Simulation summary

At the HSE06 (relaxed in HSE06) level, O interstitial in amorphous In-Ga-Zn-O (In:Ga:Zn = 1:1:2) (where the defect of charge 0 is a peroxide species, first O coordinated to Ga at 1.89 and 1.97 Å, second to Zn at 2.10 Å and In at 2.14 Å) (remark: a learned potential made the glass; not checked against measurements, and a related check on crystals missed; one site in one model; includes a lasting rearrangement of the glass) shows a (-1/-2) level's depth below the conduction band minimum of 1.45 eV, a (0/-2) level relative to the valence band maximum of 1.52 eV and a (-1/-2) level relative to the valence band maximum of 1.18 eV.
According to r²SCAN+rVV10, a (100) slab in vacuum with 6 cation layers cleaved from bulk θ-Al2O3 (space group C2/m) (indexed using lattice parameters 11.8, 2.9 and 5.6 Å, applied biaxial strain of -2%, nothing adsorbed) (remark: not checked against measurements) has a bulk in-plane stress parallel to the 2.85 Å cell axis at the film's strain (negative if compressive) of -7.93 GPa, an in-plane normal stress of the equally strained bulk transverse to the 2.85 Å lattice vector (positive in tension) of -6.52 GPa, a magnitude of the in-plane shear stress along the 2.85 Å cell edge in the bulk crystal at the same strain of 0.00 GPa, a σ_surf along the 2.85 Å cell vector (tension-positive convention) of 3.91 N/m, a surface stress perpendicular to the 2.85 Å cell edge (tensile positive) of 1.57 N/m and an absolute value of the shear surface stress τ_xy with x parallel to the 2.85 Å lattice vector of 0.00 N/m.
According to transition-state theory on ωB97M-V//r²SCAN+rVV10, methoxytrimethylsilane adsorbed on amorphous SiO2 with 4.1 OH per nm² (1.45 nm² cell, gas at 10 Pa) (remark: not checked against measurements; one patch of a glass that a learned potential made; the slab has a lower form) has a log10(θ) at adsorption-desorption equilibrium for the intact molecule, 250 °C, reactions ignored of -4.4.
At the r²SCAN+rVV10//rev-vdW-DF2 level, MoO3* on Mo(110) (remark: the same calculation in rev-vdW-DF2 missed its lab check on binding energies; some starts fell apart, so it may be short-lived) shows a harmonic ΔG_ads at 200 °C, 10 Pa of -5.34 eV, a harmonic ΔG_ads at 300 °C, 10 Pa of -5.06 eV and a harmonic ΔG_ads at 400 °C, 10 Pa of -4.79 eV.
According to B2GP-PLYP-D3(BJ)//ωB97X-D3(BJ), the gas-phase dissociation Mg(vinyl)Cl → Mg(vinyl) + Cl (remark: not checked against measurements) has a BDE at 0 K of 4.82 eV.
At the r²SCAN+rVV10 level, the reaction Hacac → acac* + H* (by O-H scission; Hacac = acetylacetone (enol)) on bare C54-TiSi2(001) (1.57 nm² cell) (remark: other bonds change too; the slab has a lower form) shows a transition-state Bader charge of the reacting O atom of -1.18 e and a transition-state Bader charge of the reacting H atom of 0.07 e.
According to HSE06 on r²SCAN+rVV10 geometries, antipolar orthorhombic (Pbca) Hf0.5Zr0.5O2 doped with 6.25 cat.% Gd, charge-compensated by oxygen vacancies on 1.56% of the O sites (zero stress, one Hf15Zr15Gd2O63 special quasirandom structure (SQS)) (remark: not checked against measurements; 4f levels left out) has a shift of the highest occupied level from its position in the polar Pca2_1 phase, using anion alignment of -0.09 eV and a conduction-band-minimum shift from the polar Pca21 phase's value, anion-aligned of 0.06 eV.
According to transition-state theory on optB88-vdW//r²SCAN+rVV10, the reaction [C4H9S]* + HfCp(NMe2)3 → NMe2* + [C4H9S]Hf(C5H5)(NMe2)2 (HfCp(NMe2)3 = (cyclopentadienyl)tris(dimethylamido)hafnium) at a full inhibitor layer of butanethiol (bound by BuSH → C4H9S* + ½ H2; 6.1 per nm²) on clean (111) surface of copper (10 Pa gas pressure, 1.48 nm² cell) (remark: not checked against measurements; a structure isn't fully relaxed; a surface atom is drawn up, over an unknown barrier; an inhibitor lifts off the surface, over an unknown barrier; from a constrained structure, not a true saddle; with estimated vibrations) has a common logarithm of the forward reaction rate coefficient (per second, from the adsorbed state) at 250 °C of -15.7.
At the BEEF-vdW on rev-vdW-DF2 geometries level, an ordered monolayer of the phosphonic acid C8H19O3P (R-PO(OH)2 → RPO3* + H2, R = octyl) on bare Co(0001) (3.17 molecules per nm², 1 per cell) (remark: this kind of calculation missed its lab check; such changes were mostly too negative) shows a ΔΦ of -0.92 eV.
According to binary-encounter-Bethe (BEB) theory on Hartree-Fock orbitals with an ωB97M-V threshold, gaseous Si(NH2)(NMe2)3 (name: aminotris(dimethylamino)silane) (remark: not checked against measurements) has a total electron-impact ionization cross section Q_ion(8 eV) of 0.0164 Å², a total electron-impact ionization cross section Q_ion(10 eV) of 0.525 Å², a total electron-impact ionization cross section Q_ion(12 eV) of 1.51 Å², a total electron-impact ionization cross section Q_ion(15 eV) of 3.61 Å², a total electron-impact ionization cross section Q_ion(20 eV) of 9.39 Å² and a total electron-impact ionization cross section Q_ion(30 eV) of 18.5 Å².
At the GGA-PBEsol level, m-phase HfO2 (P21/c) with a carbon content of 3.12% of all cations (zero stress, one Hf31CO64 special quasirandom structure (SQS)) (remark: not checked against measurements) shows a shortest edge length of the pseudo-cubic unit cell of 5.115 Å, an intermediate pseudocubic lattice parameter of 5.160 Å and a largest of the three pseudocubic cell lengths of 5.283 Å.
According to PBE0-D3(BJ)/SMD//B3LYP-D4, the scission by HF(aq) with HCl(aq) of the Si–N bond in the Si(OH)3-NH2 cluster model of SiN_x (explicit solvation by 3 extra waters, 1 molar etchant in preassociated form, associative channel) (remark: this method missed its lab check; ωB97M-V's Si-N barriers are far below those from measured etch rates) has a free energy of activation ΔG_act (25 °C, max. rise from reactants or any prior minimum, even off-path) of 20.1 kJ/mol and a log10 of the reaction rate per bond in 1/s from the Eyring equation at 25 °C with the preassociated etchant complex at 1 M of 9.3.